DFT results

rubidium pentafluoroantimonate in Cmcm, no. 63 | r2SCAN | high-frequency dielectric constant 2.32 | ionic dielectric constant ε_ion 4.57 | RI 1.52 | linear birefringence 0.052 | electronic zero-frequency reflectivity R(0) 0.043 | electronic polarizability 10.9 Å³ per formula unit
(C4H10N2)(C6H6O2) in P-1, no. 2 | HSE06 | high-frequency dielectric constant 2.69 | RI 1.64 | linear birefringence 0.219 | electronic zero-frequency reflectivity R(0) 0.059 | electronic polarizability 20.3 Å³ per formula unit
BaLaMnN4 in P2_1/m, no. 11 | r2SCAN | high-frequency dielectric constant 5.78 | ionic dielectric constant ε_ion 14.6 | RI 2.41 | linear birefringence 0.207 | electronic zero-frequency reflectivity R(0) 0.170 | electronic polarizability 17.3 Å³ per formula unit
Ba2CuO2I in P2_1/m, no. 11 | r2SCAN and r2SCAN+rVV10 | high-frequency dielectric constant 3.77 | ionic dielectric constant ε_ion 4.31 | RI 1.94 | linear birefringence 0.058 | electronic zero-frequency reflectivity R(0) 0.103 | electronic polarizability 19.2 Å³ per formula unit
phosphorus pentafluoride in I4/m, no. 87 | HSE06 | high-frequency dielectric constant 1.94 | RI 1.39 | linear birefringence 0.069 | electronic zero-frequency reflectivity R(0) 0.027 | electronic polarizability 3.84 Å³ per formula unit
CaV2O(PO4)2 in Pnma, no. 62 | HSE06 | high-frequency dielectric constant 3.21 | RI 1.79 | linear birefringence 0.066 | electronic zero-frequency reflectivity R(0) 0.080 | electronic polarizability 17.0 Å³ per formula unit
YScO3 in Ibca | HSE06 | high-frequency dielectric constant 3.75 | RI 1.94 | linear birefringence 0.010 | electronic zero-frequency reflectivity R(0) 0.102 | electronic polarizability 7.64 Å³ per formula unit
Hg3ZnS4 in P-43m, no. 215 | r2SCAN and r2SCAN+rVV10 | high-frequency dielectric constant 8.70 | ionic dielectric constant ε_ion 10.5 | RI 2.95 | linear birefringence 0.000 | electronic zero-frequency reflectivity R(0) 0.244 | electronic polarizability 32.8 Å³ per formula unit